Computed values

We ran HSE06 hybrid DFT on a neutral missing Ga atom (v_Ga) (next to 4 Au and 8 Rh) in FeRh4AuGa2 (#123) (simulation box of 32 atoms) and found that its density of states within about 0.4 eV of the Fermi energy is 0.402 states/eV per atom, its degree of spin polarisation around EF is -27.32 % and its largest atomic spin magnetic moment is 3.641 μB.